First-principles data

| formula | symmetry | system | theory | remark | nearest-neighbor La-P distance (charge state +1) [Å] | off-center displacement of La (charge state +1) [Å] | nearest-neighbor La-P distance (charge state 0) [Å] | off-center displacement of La (charge state 0) [Å] |
|---|---|---|---|---|---|---|---|---|
| ordered Ga0.25Al0.75P | #215 | lanthanum substitutional on aluminum, ordered alloy | HSE | this charge state isn't settled | 2.73 | 0.58 | 2.75 | 0.08 |